Simulation summary

At the r2SCAN level, chlorine in an interstitial position in PtAl₂ (platinum dialuminide) (Fm-3m, no. 225) (another low-energy configuration, substitutional Cl on the Al sublattice with the ejected Al left off-lattice, Cl with 4 Pt and 4 Al neighbors and 0.41 Å from the closest Al site of the perfect crystal) shows a nearest Cl–Pt separation of 2.44 angstrom and a nearest Cl–Al separation of 2.81 angstrom.